3C-silicon carbide in F-43m, pair made of P replacing Si and a H interstitial, 3C polytype, charge 0, C3v symmetry, local vibrational mode: the 3rd highest of 4 found about its light atoms, mostly of atoms other than the defect's H and P, 2-fold degenerate, in a phonon gap by r2SCAN (remark: the defect has a further local mode, which wasn't calculated) -> mode kinetic energy fraction on the 3rd-largest contributor of 3 nearby C atoms 0.05
wurtzite GaN in P63mc, Si on Ga's site next to Zn on Ga's site, charge 0, C1 symmetry, local vibrational mode: the highest of 8, mainly a stretch of N-Si by r2SCAN -> fractional contribution to the kinetic energy of the mode from one nitrogen atom located 1.74 Å from the defect silicon 0.67, mode kinetic energy fraction on the defect Si 0.24, vibration angle of the defect's Si atom with respect to the c-axis 70 °
rocksalt magnesium oxide, pair made of Al replacing Mg and B replacing Mg, charge +2, Cs symmetry, local vibrational mode: the 3rd highest of 4, mostly of atoms other than the defect's B and Al by r2SCAN -> kinetic energy distribution (KED) fraction for the most strongly contributing of 3 O atoms located 1.41 Å from the defect B 0.32, mode kinetic energy fraction on O at 1.41 Å from the defect B atom (2nd highest value among 3 such neighbors) 0.31, proportion of the vibrational mode's kinetic energy carried by an O neighbour 1.41 Å away from the B of the defect (3rd greatest share of 3 such neighbours) 0.31, mode kinetic energy fraction on the defect B 0.04
2H-MoS2 in P63/mmc, C on S's site next to Re on Mo's site, 2H polytype, at the measured lattice, charge -1, Cs symmetry, local vibrational mode: the highest of 3, mainly a stretch of Re-C by r2SCAN -> mode kinetic energy fraction on the defect C 0.94, vibration angle of the defect's C atom with respect to the c-axis 57 °
cubic gallium arsenide, pair made of C replacing As and an As vacancy defect, charge +2, Cs symmetry, local vibrational mode: the highest of 3, mainly a stretch of Ga-C by r2SCAN -> mode kinetic energy fraction on the defect C 0.93, fraction of the mode's kinetic energy on a Ga atom 1.98 Å from the defect's C atom 0.06, vibration angle of the defect's C atom from a ⟨100⟩ direction 26 °
HfO2 in Pca21, C on O's site, charge +3, at a 4-fold site of O, C1 symmetry, local vibrational mode: the 2nd highest of 2, an asymmetric O-C-O stretch by r2SCAN -> mode kinetic energy fraction on the defect C 0.66, KE(O)/KE(mode) for O at 1.40 Å from defect C (higher ratio of 2 such atoms) 0.22, proportion of the vibrational mode's kinetic energy carried by an O neighbour 1.40 Å away from the C of the defect (lesser share of 2 such neighbours) 0.10
zincblende indium phosphide in F-43m, pair made of C replacing P and C replacing P, charge +2, Cs symmetry, local vibrational mode: the 3rd highest of 5, in a phonon gap by r2SCAN (remark: less sure, as it changed much with one k-point) -> proportion of the vibrational mode's kinetic energy carried by the other atom of the defect's C pair 0.70, fractional contribution of one of the defect's two carbon atoms to the kinetic energy of the mode 0.18, fractional contribution to the kinetic energy of the mode from one indium atom located 2.30 Å from the defect carbon 0.02, angle between ⟨100⟩ and the displacement of the other of the two C atoms in the defect 20 °
zincite (zinc oxide), pair made of Cu replacing Zn and N replacing O, charge -1, C3v symmetry, local vibrational mode: the 2nd highest of 2, degenerate by r2SCAN (remark: may lie within the host's longitudinal optical band) -> mode kinetic energy fraction on the defect N 0.81, fraction of the mode's kinetic energy on a Zn atom 1.92 Å from the defect's N atom 0.04, fraction of the mode's kinetic energy on a Cu atom 1.88 Å from the defect's N atom 0.04, vibration angle of the defect's N atom with respect to the c-axis 38 °